(-111)-oriented β-ZrF4 surface, ligand transfer F* + AlCl(CH3)2 → CH3* + AlFCl(CH3), which hands CH3 to a top Zr atom (originally bonded to 6 F), simulation cell with a 1.80 nm² cross-section parallel to the surface | RPBE//r2SCAN+rVV10 (remark: not checked against measurements) | most strongly bound state energy found, relative to the isolated reactants -0.01 eV | ΔE_rxn from the most strongly bound state found to the separated products 0.65 eV
five-coordinate site of ScF3(100), ligand transfer F* + SiHCl(CH3)2 → Cl* + SiHF(CH3)2, which hands Cl to a top Sc atom (originally bonded to 5 F), simulation cell with a 1.62 nm² cross-section parallel to the surface | HSE06-D3(BJ)//r2SCAN+rVV10 (remark: not checked against measurements) | most strongly bound state energy found, relative to the isolated reactants -1.53 eV | ΔE_rxn from the most strongly bound state found to the separated products 1.28 eV
amorphous HfF4, ligand transfer F* + Al(CH3)3 → CH3* + AlF(CH3)2, which hands CH3 to a top Hf atom (originally bonded to 6 F), simulation cell with a 1.39 nm² cross-section parallel to the surface | r2SCAN+rVV10 (remark: not checked against measurements; one site of one small amorphous model) | most strongly bound state energy found, relative to the isolated reactants -1.75 eV | ΔE_rxn from the most strongly bound state found to the separated products 1.97 eV
ZnF2(110), ligand transfer F* + GaCl3 → Cl* + GaFCl2, which hands Cl to a top Zn atom (originally bonded to 5 F), 1.65 nm² cell | RPBE//r2SCAN+rVV10 (remark: not checked against measurements) | most strongly bound state energy found, relative to the isolated reactants -0.45 eV | ΔE_rxn from the most strongly bound state found to the separated products 0.70 eV